{"compound": "clean Cu(111) surface", "system": "reaction C12H28NSi* + H2O → SiMe2(nOct)(NMe2) + OH* at a full inhibitor layer of (dimethylamino)dimethyl(octyl)silane (bound by SiMe2(nOct)(NMe2) → SiC12H28N* + ½ H2; 1.3 per nm²), in-plane cell area 1.48 nm², pressure of the gas 10 Pa", "method": "transition-state theory on r2SCAN+rVV10", "remark": "this method missed its lab check on layers' densities and losses; crowded by its periodic images", "Arrhenius activation energy referenced to the adsorbed state at 250 °C [eV]": 0.90, "log10 of the attempt frequency for reaction from the adsorbed state in s⁻¹ at 250 °C": 11.2, "log10 of the surface reaction rate constant relative to the adsorbed state, k in s⁻¹, T = 250 °C": 2.5, "log10 of the backward rate constant (s⁻¹) at 250 °C": 0.0, "decadic logarithm of the reaction probability per incident molecule at 250 °C": -9.1}
{"compound": "amorphous SiO2 with a surface F density of 4.1 nm⁻²", "system": "reaction Ru(PhEt)(Et-chd) → Ru(PhEt)* + Et-chd (Ru(PhEt)(Et-chd) = (1-ethyl-1,4-cyclohexadiene)(ethylbenzene)ruthenium), in-plane cell area 1.45 nm², pressure of the gas 10 Pa", "method": "transition-state theory on r2SCAN+rVV10", "remark": "this method missed its lab check on sticking probabilities; a higher saddle may lie on the way; a lower path may exist; a structure isn't fully relaxed; an unconfirmed saddle; an upper limit; crowded by its periodic images; one patch of a glass that a learned potential made; the slab has a lower form", "Arrhenius activation energy referenced to the adsorbed state at 250 °C [eV]": 2.01, "log10 of the attempt frequency for reaction from the adsorbed state in s⁻¹ at 250 °C": 13.9, "log10 of the surface reaction rate constant relative to the adsorbed state, k in s⁻¹, T = 250 °C": -5.4}
{"compound": "bare TiN(100) slab", "system": "reaction Si2Cl6 → Si(SiCl3)Cl2* + Cl* at a full inhibitor layer of aniline (bound by aniline → C6H6N* + ½ H2; 4.5 per nm²), less one molecule per cell,, in-plane cell area 1.78 nm², pressure of the gas 10 Pa", "method": "transition-state theory on r2SCAN+rVV10", "remark": "not checked against measurements; from a constrained structure, not a true saddle; the top may be a constrained point on the way into the layer; with estimated vibrations", "Arrhenius activation energy referenced to the adsorbed state at 400 °C [eV]": 0.80, "log10 of the attempt frequency for reaction from the adsorbed state in s⁻¹ at 400 °C": 12.2, "log10 of the surface reaction rate constant relative to the adsorbed state, k in s⁻¹, T = 400 °C": 6.2, "log10 of the backward rate constant (s⁻¹) at 400 °C": 0.6, "base-10 logarithm of the per-site forward rate in s⁻¹ at 400 °C, assuming no reverse reaction": -3.6}
{"compound": "a-HfO2 with an OH site density of 6.7 sites/nm²", "system": "reaction CHO2* + H2O → HCOOH + OH* at a full inhibitor layer of HCOOH (bound by HCOOH + OH* → CHO2* + H2O; 6.7 per nm²), in-plane cell area 1.19 nm², pressure of the gas 10 Pa", "method": "transition-state theory on r2SCAN+rVV10", "remark": "this method missed its lab check on layers' densities and losses; a higher saddle may lie on the way; an unconfirmed saddle; one patch of a glass that a learned potential made; with estimated vibrations", "Arrhenius activation energy referenced to the adsorbed state at 250 °C [eV]": 1.23, "log10 of the attempt frequency for reaction from the adsorbed state in s⁻¹ at 250 °C": 15.3, "log10 of the surface reaction rate constant relative to the adsorbed state, k in s⁻¹, T = 250 °C": 3.5, "log10 of the backward rate constant (s⁻¹) at 250 °C": 8.0, "decadic logarithm of the reaction probability per incident molecule at 250 °C": -6.6}
{"compound": "bare Ru(0001)", "system": "reaction Hf(NMe2)4 → Hf(NMe2)3* + NMe2* (Hf(NMe2)4 = tetrakis(dimethylamido)hafnium) at a full inhibitor layer of octylphosphonic acid (bound by OctPO3H2 → PC8H18O3* + ½ H2; 5.7 per nm²), 1.57 nm² cell, gas at 10 Pa", "method": "transition-state theory on rev-vdW-DF2//r2SCAN+rVV10", "remark": "not checked against measurements; a structure isn't fully relaxed; a surface atom is drawn up, over an unknown barrier; from a constrained structure, not a true saddle; with estimated vibrations", "Arrhenius activation energy referenced to the adsorbed state at 250 °C [eV]": 7.26, "log10 of the surface reaction rate constant relative to the adsorbed state, k in s⁻¹, T = 250 °C": -61.3, "decadic logarithm of the reaction probability per incident molecule at 250 °C": -76.5}
{"compound": "a-Si3N4 surface bearing 4.3 NH2 groups and 4.3 NH groups per nm²", "system": "reaction N-H* + MoCl5 → N-MoCl4* + HCl at a full inhibitor layer of phenol (bound by phenol → C6H5O* + H*; 1.7 per nm²), in-plane cell area 1.16 nm², pressure of the gas 10 Pa", "method": "transition-state theory on HSE06-D3(BJ)//r2SCAN+rVV10", "remark": "not checked against measurements; its edge-sharing tetrahedra may be unusually reactive; one patch of a glass that a learned potential made; the slab has a lower form; with estimated vibrations", "Arrhenius activation energy referenced to the adsorbed state at 400 °C [eV]": 0.85, "log10 of the surface reaction rate constant relative to the adsorbed state, k in s⁻¹, T = 400 °C": 6.9, "log10 of the backward rate constant (s⁻¹) at 400 °C": 9.1, "decadic logarithm of the reaction probability per incident molecule at 400 °C": -0.1}
{"compound": "bare cubic TaN(100), distorted", "system": "reaction pyridine → C5H4N* + H* (by C-H scission, on the surface's metal atoms), 1.54 nm² cell, gas at 10 Pa", "method": "transition-state theory on optB88-vdW//r2SCAN+rVV10", "remark": "r2SCAN+rVV10 missed its lab check on sticking probabilities; a structure isn't fully relaxed; its electronic state is in doubt; the ideal slab's distortion is peculiar to this cell", "Arrhenius activation energy referenced to the adsorbed state at 250 °C [eV]": 1.14, "log10 of the surface reaction rate constant relative to the adsorbed state, k in s⁻¹, T = 250 °C": 3.2, "log10 of the backward rate constant (s⁻¹) at 250 °C": 0.2, "decadic logarithm of the reaction probability per incident molecule at 250 °C": 0.0}
{"compound": "amorphous Al2O3 with a surface F density of 7.2 nm⁻²", "system": "reaction Ru(dmbd)(CO)3 → Ru(dmbd)(CO)2* + CO (Ru(dmbd)(CO)3 = tricarbonyl(2,3-dimethylbutadiene)ruthenium), in-plane cell area 1.11 nm², pressure of the gas 10 Pa", "method": "transition-state theory on r2SCAN+rVV10", "remark": "this method missed its lab check on sticking probabilities; one patch of a glass that a learned potential made; the slab has a lower form", "Arrhenius activation energy referenced to the adsorbed state at 250 °C [eV]": 1.50, "log10 of the attempt frequency for reaction from the adsorbed state in s⁻¹ at 250 °C": 13.7, "log10 of the surface reaction rate constant relative to the adsorbed state, k in s⁻¹, T = 250 °C": -0.7, "log10 of the backward rate constant (s⁻¹) at 250 °C": 10.5, "decadic logarithm of the reaction probability per incident molecule at 250 °C": -8.6}
{"compound": "amorphous-like RuO2 layer on Ru(0001) with 3.8 surface OH per nm² (modelling Ru's native oxide)", "system": "reaction C4H9S* + H2O → BuSH + OH* at a full inhibitor layer of butanethiol (bound by BuSH + OH* → C4H9S* + H2O; 3.8 per nm²), in-plane cell area 1.57 nm², pressure of the gas 10 Pa", "method": "transition-state theory on r2SCAN+rVV10", "remark": "this method missed its lab check on layers' densities and losses; a higher saddle may lie on the way; a structure isn't fully relaxed; its electronic state is in doubt; one patch of a glass that a learned potential made", "Arrhenius activation energy referenced to the adsorbed state at 250 °C [eV]": 1.87, "log10 of the attempt frequency for reaction from the adsorbed state in s⁻¹ at 250 °C": 14.2, "log10 of the surface reaction rate constant relative to the adsorbed state, k in s⁻¹, T = 250 °C": -3.8}
{"compound": "amorphous MoO3 with 4.1 OH per nm² (a model of molybdenum's native oxide), carrying the product of Ru(dmbd)(CO)3 → Ru(dmbd)(CO)2* + CO", "system": "reaction Ru(dmbd)(CO)2* + H2 → RuH(dmbd)(CO)2* + H* (with that H on an atom that held the fragment), in-plane cell area 1.46 nm², pressure of the gas 10 Pa", "method": "transition-state theory on r2SCAN+rVV10", "remark": "not checked against measurements; from a constrained structure, not a true saddle; its electronic state is in doubt; one patch of a glass that a learned potential made; the adsorbed and transition states count from slightly different forms of the surface; the precursor's own reaction is doubtful; the reference surface relaxed to a lower form; with estimated vibrations", "Arrhenius activation energy referenced to the adsorbed state at 250 °C [eV]": 0.73, "log10 of the attempt frequency for reaction from the adsorbed state in s⁻¹ at 250 °C": 13.5, "log10 of the surface reaction rate constant relative to the adsorbed state, k in s⁻¹, T = 250 °C": 6.5}
{"compound": "clean W(110) surface", "system": "reaction [C4H9S]* + HfCp2Cl2 → Cl* + [C4H9S]Hf(C5H5)2Cl (HfCp2Cl2 = dichlorobis(cyclopentadienyl)hafnium) at a full inhibitor layer of butanethiol (bound by BuSH → C4H9S* + ½ H2; 6.1 per nm²), in-plane cell area 1.48 nm², pressure of the gas 10 Pa", "method": "transition-state theory on optB88-vdW//r2SCAN+rVV10", "remark": "not checked against measurements; an inhibitor lifts off the surface, over an unknown barrier; from a constrained structure, not a true saddle; with estimated vibrations", "Arrhenius activation energy referenced to the adsorbed state at 250 °C [eV]": 5.97, "log10 of the surface reaction rate constant relative to the adsorbed state, k in s⁻¹, T = 250 °C": -45.5, "decadic logarithm of the reaction probability per incident molecule at 250 °C": -59.3}
{"compound": "hydrogen-passivated Si0.5Ge0.5(100)-(2×1) surface with a single H on every dimer atom", "system": "reaction PH2(tBu) → PH(tBu)* + H* (PH2(tBu) = (tert-butyl)phosphine), in-plane cell area 1.22 nm², pressure of the gas 10 Pa", "method": "transition-state theory on r2SCAN+rVV10", "remark": "this method missed its lab check on sticking probabilities; one random arrangement of the alloy", "Arrhenius activation energy referenced to the adsorbed state at 250 °C [eV]": 0.83, "log10 of the attempt frequency for reaction from the adsorbed state in s⁻¹ at 250 °C": 12.0, "log10 of the surface reaction rate constant relative to the adsorbed state, k in s⁻¹, T = 250 °C": 4.0, "log10 of the backward rate constant (s⁻¹) at 250 °C": 4.1, "base-10 logarithm of the per-site forward rate in s⁻¹ at 250 °C, assuming no reverse reaction": -5.5}